Ru(0001) surface with a monolayer of hydrogen adsorbed at fcc hollow sites, surface Ru atom (bonded to 2 H and 9 Ru, and to F of the adsorbate; level with the adsorbate-free surface's top heavy atom; one of 3 alike) beside reacted F2 (split into HF (with H from the slab, with no bond to the surface) and F (on Ru)), θ = 0.99 nm⁻²; r²SCAN on r²SCAN+rVV10 geometries (remark: other products may be lower); Bader effective charge of ruthenium in the ground state: 0.27 e; Bader charge on Ru in the core-hole state, including the charge of the hole: -0.05 e